Computed values

When an isolated sheet of BiScSTe₂ (under an in-plane biaxial strain of +2%) is calculated with DFT (PBEsol), the electron band mass is 0.14 m₀. In experiments on unstrained BP (zincblende, F-43m), the electron mass is 0.67 m_e (300 K). When hexagonal BP [P6̄m2] (+2% biaxial strain in (0001), no Poisson relaxation) is calculated with DFT-LDA, the electron band mass is 0.31 m₀. When rhombohedral Cd₄ZnS₃Se₂ [R3m] ((0001) in-plane biaxial strain of +0.8%) is calculated with DFT (PBEsol), the electron band mass is 0.08 m₀. When rhombohedral Cu₂SnWO₆ [R3̄] is calculated with DFT (PBEsol), the electron band mass is 0.90 m₀. When LiMnPO4 [Pnma] is calculated with PBEsol+U (remark: not the ground state), the electron band mass is 0.47 m₀. When orthorhombic KGe₃P₃ [Pmc2₁] is calculated with DFT (PBEsol), the electron band mass is 0.43 m₀. When Al2O3 [R3m] is calculated with GLLB-SC, the electron band mass is 0.42 m₀. We ran DFT (PBE) on hexagonal ScTlS₂ [P6₃/mmc] ((101̄0) in-plane biaxial strain of -1.2%) (remark: doubtful) and found that its electron band mass is 0.45 m₀. When rhombohedral Ba₂LaSbO₆ [R3̄] ((0001) in-plane biaxial strain of +2%) is calculated with DFT-LDA, the electron band mass is 0.68 m₀. When tetragonal Y₃Si₆N₁₁ [P4bm] is calculated with DFT (PBE) (remark: doubtful), the electron band mass is 1.04 m₀. We ran DFT (PBEsol) on rhombohedral AlBN₂ [R3m] (+1% strain applied along the [0001] axis) and found that its electron band mass is 0.42 m₀. When TiGeO4 [Pmmm] is calculated with DFT (PBE), the electron band mass is 0.48 m₀. We ran rSCAN on gamma-P₃N₅ ((001) in-plane biaxial strain of -2.4%) and found that its electron band mass is 1.02 m₀. When rhombohedral B₆N₅As [R32] is calculated with optB86b-vdW, the electron band mass is 0.75 m₀. We ran r2SCAN meta-GGA on Ge5SSeTe3 [Cm] (+3% uniaxial strain along [010]) and found that its electron band mass is 0.21 m₀. When tetragonal YNbO₄ [P4̄m2] (pressurized to 16 GPa) is calculated with DFT (PBE) (remark: doubtful), the electron band mass is 0.61 m₀.